At the PBE level, ZrCrCu₆ [Pmm2] (remark: doubtful) shows a formation energy of 0.1 eV per atom.

According to PBE, K₂HgSnCl₆ [P4/mmm] has a formation energy of -1.3 eV per atom.

According to PBEsol, HfSi3C2Ge2 [Cm] has a formation energy of 0.0 eV per atom.

According to LDA, a free-standing 2D crystal of ZrSe₂ has a formation energy of -1.3 eV per atom.

According to rSCAN, Co₄NiSi₁₀ [I4/m] (remark: doubtful: it includes the strain energy of another functional's geometry) has a formation energy of -0.4 eV per atom.

At the BLYP level, Ta7WCN5 [Amm2] (remark: doubtful: it includes the strain energy of another functional's geometry) shows a formation energy of -0.7 eV per atom.

At the PBEsol level, cubic V₃Si shows a formation energy of -0.5 eV per atom. In the lab, it shows a formation enthalpy of -36.9 kcal/mol, or -0.4 eV/atom (298 K).

At the PBEsol+D3 level, high quartz (SiO₂) shows a formation energy of -2.8 eV per atom. Experimentally, SiO2 (tridymite) has a formation enthalpy of -217.1 kcal/mol, or -3.138 eV/atom.

According to PBE, NiZnNI [R3m] has a formation energy of 0.5 eV per atom.

According to LDA, WS3 [P6/mmm] (remark: doubtful: it includes the strain energy of another functional's geometry) has a formation energy of -0.2 eV per atom.

At the PBE level, NiAuIn [P3m1] (remark: doubtful: it includes the strain energy of another functional's geometry) shows a formation energy of 0.0 eV per atom.

According to PBE, MgMn6Ga6 [P6/mmm] (remark: doubtful: it includes the strain energy of another functional's geometry) has a formation energy of 0.0 eV per atom.

According to r2SCAN, Ca₃Ga [Fm3̄m] has a formation energy of -0.1 eV per atom.

According to r2SCAN, AlB2-type CaSi₂ has a formation energy of -0.3 eV per atom. In experiments on CaSi2 (R-3m), the formation enthalpy is -151.04 kJ/mol.

According to PBEsol, BiScO₃ [Pm3̄m] has a formation energy of -2.1 eV per atom.

According to LDA, Ni2AgIn [P-6m2] (remark: doubtful: it includes the strain energy of another functional's geometry) has a formation energy of 0.1 eV per atom.

At the PET-OMAD-S (machine-learned potential) level, Ga4NAs2Sb [Pmm2] shows a formation energy of -0.1 eV per atom.

At the PBEsol level, ZrS2 [P21/c] (remark: doubtful: it includes the strain energy of another functional's geometry) shows a formation energy of -1.6 eV per atom. Experiment gives ZrS2 (hexagonal, P-3m1) a formation enthalpy of -577.4 kJ/mol (298 K).

At the PBE level, La₃Ni₂Ge₃ [Cmcm] shows a formation energy of -0.7 eV per atom.

At the PET-OMat-S (machine-learned potential) level, Zn3SeTe2 [P-3m1] shows a formation energy of -0.2 eV per atom.

At the PBE level, CrRuO₃ [R3c] (remark: not the ground state) shows a formation energy of -1.3 eV per atom.

At the r2SCAN level, WZrS4 [P-3m1] (remark: doubtful: it includes the strain energy of another functional's geometry) shows a formation energy of -1.2 eV per atom.

At the r2SCAN+D4 level, ordered HgS₀.₈Se₀.₂ [R3m] (remark: doubtful: it includes the strain energy of another functional's geometry) shows a formation energy of -0.2 eV per atom.

According to PBEsol, LiAg₂Ga [Fm3̄m] has a formation energy of -0.2 eV per atom.